DFT results

Crystal & Symmetry & System & Functional & Remark & Result \\
\hline
H6 Li3 Rh1 & C2/m, monoclinic & - & PET-OMat-S (machine-learned potential) & - & wavenumber of the lowest-lying optical phonon at the Brillouin zone centre (negative if imaginary) 136.2 cm-1 \\
Rh3PtCu4 & P2/m & at 12 GPa & LAK & - & average DOS within approximately ±0.2 eV of the Fermi level 0.742 states/eV per atom \\
TaCo2Ni & I-4m2 & - & EAM (force field) & - & mean atomic volume 12.2 Å3/atom \\
Al1 Co1 N1 O1 & Pmc2₁, orthorhombic & - & MACE-MPA-0 (machine-learned potential) & not the ground state & wavenumber of the lowest-lying optical phonon at the Brillouin zone centre (negative if imaginary) 75.19 cm-1 \\
Al1 F6 In1 Sr1 & P312, trigonal & - & rMS-RPBEl & - & ΔHf -3.05 eV atom⁻¹ \\
Li8In & I4/mmm & - & PBEsol & - & ΔHf -0.12 eV atom⁻¹ \\
Cd3SbBr3 & Pm-3m & -2.4% biaxial strain in the (111) plane & r2SCAN & - & R at 589 nm 25.90 %; index of refraction at 589 nm 2.842; Im(ñ) at 589 nm 0.763; index of refraction at 193 nm 1.460; Im(ñ) at 193 nm 1.205 \\
Hf4Pt3Co & Pm & - & HSE06 & - & average DOS within approximately ±0.2 eV of the Fermi level 0.466 states/eV per atom \\
Al2 Ge2 In1 Pt1 Sr3 & Amm2, orthorhombic & - & r2SCAN & - & average DOS within approximately ±0.2 eV of the Fermi level 0.401 states/eV per atom \\
Ce2 Hf1 O6 & P3̄m1, trigonal & uniaxial strain ∥ [0001]: -3%, transverse dimensions constant & r2SCAN & - & nearest-neighbor distance averaged over all atoms 2.213 Å; shortest O–X distance (X in the first shell) 2.077 Å; longest O bond length in the first coordination shell 2.680 Å \\
B1 C2 Sc2 W2 & P1, triclinic & +0.8% isotropic strain within the (001) plane & HSE03 & - & average DOS within approximately ±0.4 eV of the Fermi level 0.356 states/eV per atom \\
Ga1 Mn1 O3 & P6₃/mmc, hexagonal & - & PBEsol & - & ΔHf -1.73 eV atom⁻¹ \\
Hf3VSe7Te & P3m1 & - & rev-vdW-DF2+SOC & - & average DOS within approximately ±0.4 eV of the Fermi level 0.327 states/eV per atom; maximum site-projected spin moment 1.284 Bohr magnetons; largest magnitude of the atomic orbital moment μL 0.020 Bohr magnetons \\
Ag1 Sc1 Se2 & R3̄m, rhombohedral & - & SevenNet-0 (machine-learned potential) & - & ΔHf -1.07 eV atom⁻¹ \\
Mn3CoSn4 & P4/mmm & - & r2SCAN & - & ρ 7.835 g/cm3; nearest-neighbor distance averaged over all atoms 2.884 Å; a 3.091 Å; cell parameter along the c axis 15.49 Å; Sn-site bond distance averaged over the first neighbor shell 2.990 Å \\
Ga5 Sc4 Sr1 & P4/mmm, tetragonal & - & PBEsol & - & ΔHf -0.57 eV atom⁻¹ \\